CsSr$_4$(BO$_3$)$_3$ (space group Ama2, #40) by r2SCAN meta-GGA => electron mass (along b) 0.66 m_e, electron mass (along c) 1.0 m_e, electron mass (along a) 7.2 m_e
FrCoCl$_3$ (space group P6$_3$/mmc, #194) by r2SCAN+U+rVV10 => electron mass (in the ab plane) 24 m_e
Fr$_2$LiAlP$_2$ (space group Ibam, #72) by r2SCAN+rVV10 => electron mass (along c) 0.23 m_e, electron mass (along a) 0.25 m_e, electron mass (along b) 0.38 m_e
Ba$_2$TaN$_3$ (space group C2/c, #15) by r2SCAN meta-GGA => electron mass (at 9° from a) 0.70 m_e, electron mass (at 9° from the normal to the ab plane) 0.99 m_e, electron mass (along b) 1.2 m_e
KLiYCl$_5$ (space group C2/c, #15) by r2SCAN+rVV10 => electron mass (at 5° from c) 0.77 m_e, electron mass (at 5° from the normal to the bc plane) 5.0 m_e, electron mass (along b) 29 m_e
indium antimonate (InSbO$_4$) (space group P2$_1$/c, #14) by r2SCAN meta-GGA => electron mass (at 28° from the normal to the ab plane) 0.21 m_e, electron mass (at 28° from a) 0.26 m_e, electron mass (along b) 0.27 m_e
ordered In$_{0.5}$Ga$_{0.5}$Se$_{0.5}$S$_{0.5}$ (space group P$\bar{3}$m1, #164) by r2SCAN+rVV10 => electron mass (in the ab plane) 0.16 m_e, electron mass (along c) 0.17 m_e
LiAt·H$_2$O (space group Pmma, #51) by r2SCAN+rVV10 => electron mass (along c) 0.24 m_e, electron mass (along a) 0.26 m_e, electron mass (along b) 0.34 m_e